Simulation summary

formula & system & theory & remark & result \\
\hline
Pca2_1 Hf$_{0.5}$Zr$_{0.5}$O$_{2}$ (010) slab in vacuum (2 cation layers) & polar c axis, alternating Hf/Zr planes, 2 × (O → 2 F) per 27 Å² surface cell on each side & r²SCAN on r²SCAN+rVV10 geometries & not checked against measurements; it may have no barrier to the lower form; rough, as the bare film leaves this phase; only metastable & reaction energy relative to the bare film per O replaced by 2 F, consuming HF and releasing H$_{2}$O (negative if favorable) -2.283 eV \\
Pca2_1 HfO$_{2}$ (001) slab in vacuum (12 cation layers) & polar along c, added OH⁻/H⁺ ion pairs at 1 per 26 Å² cell, anion on the positive face and cation on the negative & r²SCAN on r²SCAN+rVV10 geometries & not checked against measurements; rough, as the bare film leaves this phase & H$_{2}$O adsorption energy per pair of charges placed on the faces, relative to the clean slab (negative if exothermic) -1.174 eV \\
Pca2_1 ZrO$_{2}$ (011) slab in vacuum (8 cation layers) & polar axis along c, 2 H$_{2}$O adsorbed on each surface per 38 Å² cell & PBEsol on r²SCAN+rVV10 geometries & the same calculation in r2SCAN+rVV10 missed its lab check; includes the effect of the field from its faces' net charge; it may have no barrier to the lower form; rough, as the bare film leaves this phase; only metastable & average adsorption energy E$_{ads}$ per H$_{2}$O molecule, referenced to the clean slab (negative if favourable) -1.066 eV \\
free-standing wurtzite (P6_3mc) ZnO(0001) slab with 6 cation layers & 2×2 supercell, 2 NH$_{2}$⁻ adsorbed on the positive surface and as many H⁺ on the negative surface per 36 Å² cell & LDA on r²SCAN+rVV10 geometries & not checked against measurements; rough, as the bare film leaves this phase & NH$_{3}$ adsorption energy per pair of charges placed on the faces, relative to the clean slab (negative if exothermic) -1.970 eV \\